formula; symmetry; theory; result
monoclinic FePt8Al2; C2/m, monoclinic; r2SCAN meta-GGA; "Pt–Al nearest-neighbor distance 2.54 Å; Fe–Pt nearest-neighbor distance 2.60 Å"
hexagonal La3Cu2AgIn3; P-62m, hexagonal; r2SCAN meta-GGA; "⟨V_Bader⟩(La) 24.2 Å^3; ⟨V_Bader⟩(Cu) 22.2 Å^3; ⟨V_Bader⟩(Ag) 23.0 Å^3; ⟨V_Bader⟩(In) 26.4 Å^3"